Simulation summary

[r2SCAN+rVV10] SiCl4 on a β-Si3N4(0001) substrate with NH2 and NH areal densities of 6.0 and 6.0 nm⁻², respectively, molecular adsorption, coverage 0.67 nm⁻²: sum of the net atomic Bader charges over the adsorbate = -0.06 e, adsorbate-induced shift of the vacuum level = 1.32 eV